Compound, Symmetry, System, Functional, Remark, Density of states within about 0.4 eV of the Fermi level [states/eV per atom]
As1 Ga3 N1 P1, Cm, -, PBEsol, -, 0.033
CsCl-type ScAl, -, "Ti_Sc, on 1 of 16 sublattice sites", r²SCAN, -, 0.499
RuNiAl2, Fm-3m, -, PBE+rVV10L, -, 0.363
C1 Re2, P6_3/mmc, -, PBEsol, -, 0.262
Mo1 N3 Ta1 W1, Pmn2_1, "V_Mo⁰, supercell of 24 atoms", LAK, -, 0.209
molybdenum, -, -, PBEsol, -, 0.664
B2 AlRh, Pm-3m, -, rVV10, doubtful, 0.305
hafnium carbide, I4/mmm, "Sc_Hf, +0.5% equibiaxial strain parallel to (001), Sc doping level 25%", WC, -, 0.265